Calculated properties

Calculations on Ir migration by the interstitial mechanism in Pd2Si [P-62m] with PBEsol on r2SCAN geometries (remark: not checked against measurements) yield an energy of the true interstitial above the lowest form, where it takes a host atom's site of 0.25 eV.